With ωB97M-V//ωB97X-D3(BJ), we obtain for gaseous Ir(EtCp) (name: (ethylcyclopentadienyl)iridium) an Ir 6s AO contribution to the excess-electron MO (optimized anion) of 69 %, an Ir 5d AO contribution to the excess-electron MO (optimized anion) of 7 %, a C 2p AO contribution to the excess-electron MO (optimized anion) of 7 %, a proportion of the added electron's orbital lying outside the occupied shells of the free atoms at the optimized anion geometry of 16 % and a √⟨r²⟩ of the excess-electron orbital at the anion's equilibrium structure of 2.1 Å.

Calculations on gaseous Ir(C5Me5) (name: (pentamethylcyclopentadienyl)iridium) with ωB97M-V//ωB97X-D3(BJ) yield an Ir 6s AO contribution to the excess-electron MO (optimized anion) of 52 %, an Ir 5d AO contribution to the excess-electron MO (optimized anion) of 19 %, a C 2p AO contribution to the excess-electron MO (optimized anion) of 14 %, a proportion of the added electron's orbital lying outside the occupied shells of the free atoms at the optimized anion geometry of 13 % and a √⟨r²⟩ of the excess-electron orbital at the anion's equilibrium structure of 2.1 Å.